At the r²SCAN0 level, pyrochlore LHO (space group Fd$\bar{3}$m, #227) shows a volume of 14.1 Å^3/atom.

According to r²SCANh, GaAs$_3$O$_6$ (space group Cmc2$_1$, #36) has an optical dielectric constant of 3.41, a frequency of the lowest-lying optic mode at the zone centre of 29 cm-1 and a highest zone-centre vibrational frequency including the LO shift of 883 cm-1.